First-principles data

The (10-11) surface of CaZn2Bi2 (P-3m1) (3.5 Å film) was studied in vdW-DF3-opt1, where its ionisation energy equals 4.21 eV. Within PBEsol, HgMgTe2 (11-20) (R3m) (d_slab = 4.6 Å) is found to have an ionisation energy of 5.46 eV. A sheet of HfW2O8 (P-3m1) (2 layers) was studied in HSE06+D3, where its ionisation energy equals 10.17 eV. BeHg5Te6 (010) (Cm) (d_slab = 6.7 Å) was studied in SCAN+rVV10, where its ionisation energy equals 5.17 eV. Within HISS, a free-standing 2D crystal of CoAlCl6 (C2) (1-layer slab) is found to have an ionisation energy of 9.15 eV. Within optPBE-vdW, thorium nitride chloride (100) (P4/nmm) (d_slab = 12.1 Å) is found to have an ionisation energy of 4.83 eV. Within r2SCAN+rVV10, a sheet of PbI2 (P3m1) (1 layer) is found to have an ionisation energy of 6.62 eV. The (010) surface of InGaTe3 (Cc) (19.2 Å film) was studied in HSE12s, where its ionisation energy equals 5.78 eV. A sheet of Ta2WMoO11 (R3m) (1 layer) was studied in HSE06 (remark: doubtful), where its ionisation energy equals 10.05 eV. Tl2ZnSnSe4 (100) (I-42m) (d_slab = 12.0 Å) was studied in BEEF-vdW, where its ionisation energy equals 5.96 eV. The (100) surface of Cd3Zn2S2Te3 (Imm2) (8.6 Å film) was studied in HSE06, where its ionisation energy equals 5.62 eV. Within r2SCAN, KCdAs (100) (P4/nmm) (d_slab = 6.8 Å) is found to have an ionisation energy of 3.56 eV. Within PBEsol, a sheet of Hf2ZrS4Se2 (Cm) (2 layers) is found to have an ionisation energy of 5.94 eV. Within rVV10, a sheet of Mo4S5Se2Te (Pm) (3 layers) (remark: doubtful) is found to have an ionisation energy of 4.32 eV. MgZn2S3 (100) (Cmc2_1) (d_slab = 11.6 Å) was studied in r2SCAN, where its ionisation energy equals 6.76 eV. The (110) surface of BaSr3S4 (P4/mmm) (6.1 Å film) was studied in r2SCAN, where its ionisation energy equals 4.45 eV. Within r2SCAN+rVV10, a free-standing 2D crystal of B2NAs (C2) (layer count 2) is found to have an ionisation energy of 5.52 eV. Ca2BN2F (001) (Pnma) (d_slab = 9.9 Å) was studied in HISS, where its ionisation energy equals 5.43 eV. Within r2SCAN, titanium at the iodine position (site 2 of 2) in a sheet of LiInI4O12 (1 out of 8) (remark: doubtful) is found to have an ionisation energy of 7.26 eV. Within PBEsol, Na3ErCl6 (010) (P2_1/c) (d_slab = 7.3 Å) is found to have an ionisation energy of 6.70 eV. Within PBEsol, CaFeCoC2 (100) (I-4m2) (d_slab = 6.8 Å) is found to have an ionisation energy of 4.42 eV. ScTlGeBr6 (11-20) (P312) (d_slab = 14.0 Å) was studied in r2SCAN+D3(BJ)-ATM+SOC, where its ionisation energy equals 6.65 eV. Within MS0, Cs2CuAuCl6 (100) (I4/mmm) (d_slab = 14.2 Å) is found to have an ionisation energy of 5.81 eV. Within r2SCAN, dipotassium ditelluride (11-20) (P6_3/mmc) (d_slab = 11.1 Å) is found to have an ionisation energy of 3.71 eV.